Ti2Si (I4/mcm) by r²SCAN => ΔHf -0.71 eV/atom